Calculated properties

gaseous RuO2F2⁻ (doublet, anion of: difluorodioxoruthenium) was studied in PBE0-D3(BJ)//ωB97X-D3(BJ), where its electronic spin-state splitting E$_{quartet}$ − E$_{doublet}$ equals 0.27 eV.
Within PBE0-D3(BJ)//ωB97X-D3(BJ), gaseous Rh(NH2)⁻ (doublet, anion of: amidorhodium) is found to have an electronic spin-state splitting E$_{quartet}$ − E$_{doublet}$ of 0.18 eV.
Within B2GP-PLYP-D3(BJ)//ωB97X-D3(BJ), gaseous Ru(dmae) (name: (2-dimethylaminoethoxo)ruthenium) (remark: a ground state's spin is unsure; spin-contaminated) is found to have an electronic spin-state splitting E$_{quartet}$ − E$_{doublet}$ of 0.08 eV.
Within B2GP-PLYP-D3(BJ)//ωB97X-D3(BJ), gaseous RuH4⁺ (doublet, rearranged, cation of: ruthenium tetrahydride) is found to have an electronic spin-state splitting E$_{quartet}$ − E$_{doublet}$ of 0.04 eV.